Simulation summary

1. Zr4RhCu3 (space group R-3m): DFT (r2SCAN) reflectance (450 nm) 41 %, reflectance (550 nm) 51 %, reflectance (633 nm) 58 %, reflectance (650 nm) 59 %
2. CaYIn6 (space group P4/mmm): DFT (r2SCAN) reflectance (450 nm) 75 %, reflectance (550 nm) 78 %, reflectance (633 nm) 78 %, reflectance (650 nm) 78 %
3. PtCu5 (space group #12): DFT (r2SCAN) reflectance (450 nm) 58 %, reflectance (550 nm) 62 %, reflectance (633 nm) 67 %, reflectance (650 nm) 67 %
4. NbV2B4 (space group #71): DFT (r2SCAN) reflectance (450 nm) 49 %, reflectance (550 nm) 52 %, reflectance (633 nm) 55 %, reflectance (650 nm) 56 %
5. V4MoFe (space group #123): DFT (r2SCAN) reflectance (450 nm) 56 %, reflectance (550 nm) 60 %, reflectance (633 nm) 61 %, reflectance (650 nm) 61 %
6. UFe2Ni (space group #123): DFT (r2SCAN) reflectance (450 nm) 51 %, reflectance (550 nm) 56 %, reflectance (633 nm) 59 %, reflectance (650 nm) 60 %
7. InTiS2 (space group #166): DFT (r2SCAN) reflectance (450 nm) 45 %, reflectance (550 nm) 54 %, reflectance (633 nm) 55 %, reflectance (650 nm) 55 %
8. Ta2Ni3Ir3 (space group #47): DFT (r2SCAN) reflectance (450 nm) 61 %, reflectance (550 nm) 60 %, reflectance (633 nm) 61 %, reflectance (650 nm) 61 %
9. AuTi4S8 (space group F-43m): DFT (r2SCAN) reflectance (450 nm) 30 %, reflectance (550 nm) 35 %, reflectance (633 nm) 37 %, reflectance (650 nm) 38 %
10. Mn2Fe7 (space group #164): DFT (r2SCAN) reflectance (450 nm) 45 %, reflectance (550 nm) 47 %, reflectance (633 nm) 48 %, reflectance (650 nm) 48 %
11. V2S (space group #129): r²SCAN+rVV10 reflectance (450 nm) 48 %, reflectance (550 nm) 49 %, reflectance (633 nm) 50 %, reflectance (650 nm) 50 %
12. Rh2PdSn4 (space group R-3m): DFT (r2SCAN) reflectance (450 nm) 53 %, reflectance (550 nm) 49 %, reflectance (633 nm) 50 %, reflectance (650 nm) 51 %